DFT results

When Chevrel-phase Mo6InSe8 (+1% (0001) biaxial strain) is calculated with GGA-PBE, the density of states within about 0.4 eV of the Fermi energy is 0.556 states/eV per atom. When CoNiSi4 (R-3m, #166) ((10-10)-plane biaxial strain: +2%, cell clamped out of plane) is calculated with GGA-PBEsol, the density of states within about 0.4 eV of the Fermi energy is 0.227 states/eV per atom, the strain-induced change in total energy is 12.66 meV per atom and the mean in-plane stress σ∥ (positive = tensile) is 7.635 GPa.